According to DD-RSH-CAM, O-site C in wurtzite BeO (remark: an unsure finite-size correction; the carriers may be the host's own; a charge may not be stable; the host's gap may be too wide) has a (6+/4+) transition level above the valence band of 2.21 eV and a (6+/4+) transition level below the conduction band of 9.46 eV. According to r2SCAN with HSE06 band edges + a polaron self-interaction correction, Al-site Gd in AlN (remark: the host's gap may be too narrow; 4f levels left out) has a (+/0) donor level above the valence band of 0.56 eV and a donor ionization energy (+/0) of 5.04 eV. At the HSE level, nitrogen substituting for oxygen in amorphous indium gallium zinc oxide (In:Ga:Zn = 1:3:2) (O site with Ga–O = 1.85 Å and In–O = 2.09, 2.09 Å before defect formation) (remark: a learned potential made the glass; not checked against measurements, and a related check on crystals missed; one site in one model) shows a (+/-) transition level above the valence band of 2.26 eV. According to r2SCAN with HSE06 band edges, Si-site Zn in β-Si<sub>3</sub>N<sub>4</sub> (remark: the host's gap may be too narrow) has an acceptor ionization energy (0/-) of 1.04 eV, a (0/-) acceptor level below the conduction band of 4.73 eV, a (-/2-) double acceptor level above the valence band of 1.73 eV and a (-/2-) double acceptor level below the conduction band of 4.04 eV. At the DD-RSH-CAM level, K on B's site in h-BN in P63/mmc shows a (-/2-) double acceptor level above the valence band of 4.11 eV and a (-/2-) double acceptor level below the conduction band of 2.62 eV. At the r2SCAN with HSE06 band edges level, H at a substitutional site in Ge (remark: an unsure finite-size correction; spin-orbit coupling matters here, and is left out; a less sure level; a charge may not be stable; this method missed its lab check) shows a (-/2-) double acceptor level above the valence band of 0.43 eV and a (-/2-) double acceptor level below the conduction band of 0.33 eV. At the r²SCAN level, a complex of Zn at a substitutional site and a Li interstitial defect in Si (minimum-energy configuration at every charge state) shows an acceptor ionization energy (0/-) of 0.10 eV, a pressure coefficient of ε(0/-1) − E<sub>V</sub> of -4 meV/GPa and a pressure coefficient of the (0/-1) transition level relative to the conduction band, as depth below the CBM of -14 meV/GPa. When ZnO (P63mc) is measured, the defect level above the valence band is 115 meV (for As, As-related acceptor, shallower of two, photoluminescence) and the defect level above the valence band is 164 meV (for As, As-related acceptor, deeper of two, photoluminescence). According to HSE, O-site As in ZnO (remark: the host's gap may be too narrow; not checked against measurements) has a (3+/+) transition level above the valence band of 1.16 eV, a (3+/+) transition level below the conduction band of 1.39 eV, a (+/0) donor level above the valence band of 1.32 eV, a donor ionization energy (+/0) of 1.22 eV, an acceptor ionization energy (0/-) of 1.92 eV and a (0/-) acceptor level below the conduction band of 0.62 eV.